DFT results

At the r2SCAN level, Zn2Hg3Te5 in Imm2 (remark: doubtful: the gap is so narrow that the bands may be inverted) shows a me* of 0.03 mₑ.